Calculated properties

an α-In2Se3-type monolayer of In2S3, at +1% biaxial strain, uniform polarization reversal at fixed lattice, starting with the fourfold metal below and sixfold above, s is the path length over all atoms by r2SCAN+rVV10 (remark: not checked against measurements) → height of the middle anion above the metals' mean at s = 2.17 Å 0.06 Å, height of the middle anion above the metals' mean at s = 2.45 Å 0.00 Å